Calculated properties

rhombohedral W<sub>3</sub>Mo<sub>3</sub>Al<sub>2</sub> (space group R32) by PET-MAD-S 1.6 (machine-learned potential) → C<sub>44</sub> 161.7 GPa, Poisson's ratio (Hill) 0.220, v<sub>L</sub> (polycrystal) 5.713 km/s, transverse sound velocity v<sub>t</sub> of the polycrystalline aggregate 3.423 km/s, Debye temperature (elastic) 453.9 K
tetragonal Mn<sub>4</sub>Fe<sub>4</sub>Co (space group I4/mmm) by PET-OMat-S (machine-learned potential) → C<sub>44</sub> 118.1 GPa, highest zone-center phonon frequency of the computed cell 276.4 cm^-1, Poisson's ratio (Hill) 0.293, v<sub>L</sub> (polycrystal) 5.825 km/s, transverse sound velocity v<sub>t</sub> of the polycrystalline aggregate 3.149 km/s, Debye temperature (elastic) 467.0 K
tetragonal InAl<sub>4</sub>Sb<sub>5</sub> (space group I-4) by PET-OMat-S (machine-learned potential) → C<sub>44</sub> 33.45 GPa, Poisson's ratio (Hill) 0.264, Vickers hardness predicted by an empirical model 3.869 GPa, v<sub>L</sub> (polycrystal) 4.259 km/s, transverse sound velocity v<sub>t</sub> of the polycrystalline aggregate 2.412 km/s, Debye temperature (elastic) 253.3 K
tetragonal BaAu<sub>2</sub>InBi (space group I-4m2) by PET-OMat-S (machine-learned potential) → C<sub>44</sub> 17.59 GPa, Poisson's ratio (Hill) 0.356, v<sub>L</sub> (polycrystal) 2.791 km/s, transverse sound velocity v<sub>t</sub> of the polycrystalline aggregate 1.321 km/s, Debye temperature (elastic) 144.4 K
rhombohedral Ta<sub>2</sub>Nb<sub>5</sub>Co<sub>6</sub> (space group R-3m) by MACE-MPA-0 (machine-learned potential) → C<sub>44</sub> 56.53 GPa, Poisson's ratio (Hill) 0.342, v<sub>L</sub> (polycrystal) 5.409 km/s, transverse sound velocity v<sub>t</sub> of the polycrystalline aggregate 2.653 km/s, Debye temperature (elastic) 364.2 K
tetragonal Sr<sub>4</sub>ZnIn (space group P4/mmm) by SevenNet-0 (machine-learned potential) → C<sub>44</sub> 4.82 GPa, Poisson's ratio (Hill) 0.307, v<sub>L</sub> (polycrystal) 2.636 km/s, transverse sound velocity v<sub>t</sub> of the polycrystalline aggregate 1.391 km/s, Debye temperature (elastic) 135.4 K
tetragonal Rb<sub>3</sub>IrO<sub>4</sub> (space group I4/mmm) by SevenNet-0 (machine-learned potential) → C<sub>44</sub> 6.64 GPa, Poisson's ratio (Hill) 0.316
rhombohedral LaAu<sub>4</sub>AgGa<sub>2</sub> (space group R-3m) by PET-OMAD-S (machine-learned potential) → C<sub>44</sub> 25.25 GPa, Poisson's ratio (Hill) 0.421, v<sub>L</sub> (polycrystal) 3.055 km/s, transverse sound velocity v<sub>t</sub> of the polycrystalline aggregate 1.127 km/s, Debye temperature (elastic) 141.6 K